DFT results

r2SCAN-L predicts that Zr₆GeSb₂ (space group P6̄2c) (remark: doubtful: it includes the strain energy of another functional's geometry) has a configurational energy relative to the ordered P6̄2m structure containing 50% unlike pairs of 80.07 meV/atom.